DFT results

* HfRuSi in Pnma, (100) facet, 15.9 Å thin film: OFR2 (remark: doubtful: it includes the strain energy of another functional's geometry) surface energy 2.77 J/m^2